GGA-PBEsol predicts that La₃MnInS₇ (space group P6₃, #173) (remark: not the ground state) has a bulk modulus of 54 GPa.